First-principles data

Ni2Ti3Cu3Al2 [Pm] / EAM (force field) / lowest optical-branch frequency at the BZ center (negative for an imaginary mode) 89.54 cm⁻¹
IrNi3Ag4 [R3m, rhombohedral] / PET-OMat-S (machine-learned potential) / E_f 0.3 eV/atom
Hg3Sn2Se2Te3 [C2/m] / MACE-MPA-0 (machine-learned potential) (remark: without LO-TO splitting) / highest Γ-point phonon frequency 154 cm⁻¹
AuCu3-type GdSn3 / hybrid DFT (HSE06) (remark: not the ground state) / D(E) averaged from about 0.2 eV below to about 0.2 eV above EF 0.425 states/eV per atom / maximum atom-resolved spin moment 7.110 μ_B
Pb3ZnSe4 [P-43m, cubic] / PET-OMat-S (machine-learned potential) / lowest optical-branch frequency at the BZ center (negative for an imaginary mode) 28.96 cm⁻¹
Cd2Be4Se3Te3 [P3m1, trigonal] / rSCAN / calculated bandgap energy 0.9 eV
AsSe2 [P-3m1] / AM05 / calculated bandgap energy 0.0 eV
Si2S3Se [P1, triclinic], P1-ordered / rev-vdW-DF2 / E_f -0.6 eV/atom
Ba2AuN [R3m] / MACE-MPA-0 (machine-learned potential) (remark: without LO-TO splitting) / highest Γ-point phonon frequency 286 cm⁻¹
CuAu5Ga2Bi2 [P3m1] / DFT (r2SCAN) / D(E) averaged from about 0.2 eV below to about 0.2 eV above EF 0.341 states/eV per atom
IrCuN4 [Cmmm, orthorhombic] / r²SCAN+rVV10 / calculated bandgap energy 0.0 eV
Cu2HgSiS4 [I-42m], at 6 GPa / hybrid DFT (HSE06) / calculated bandgap energy 1.9 eV
1T-TiTe2 [P-3m1, trigonal], -2% biaxial strain parallel to (11-20) / DFT-LDA / D(E) averaged from about 0.2 eV below to about 0.2 eV above EF 0.505 states/eV per atom / avg. Fermi velocity vF 4.118 10⁵ m/s
Fe5Pt4Pd [Pmmm, orthorhombic], at 8 GPa / r²SCAN-L / net spin moment 1.6 Bohr magnetons per atom
Al6Si5 [R-3c, rhombohedral], at 10 GPa / DFT (r2SCAN) / conduction-band effective mass 0.23 m_0
Mn4GaSn [Cmmm, orthorhombic] / SevenNet-l3i5 (machine-learned potential) (remark: doubtful: it relaxed to a cell whose proportions differ from the given one's by over 8%; without LO-TO splitting) / highest Γ-point phonon frequency 238 cm⁻¹